Q: What does RPBE give for N diffusion along the Σ5 (210)[001] symmetric tilt grain boundary in bcc W (remark: the same calculation in r2SCAN missed its lab check)?
A: The barrier to interstitial diffusion of N along [001] is 0.92 eV and the barrier to interstitial diffusion of N along [1-20] is 1.84 eV.

Task: estimate the DFT-r2SCAN result for N diffusion along the coincidence interface of W(001) with TiN(001) (matched at 8:9 surface cells, rotated by 45°, TiN strained by -0.2% and -0.2%) (remark: this method missed its lab check; an idealized interface).
Answer: barrier to interstitial diffusion of N along [010] 2.48 eV and barrier to interstitial diffusion of N along [-100] 2.48 eV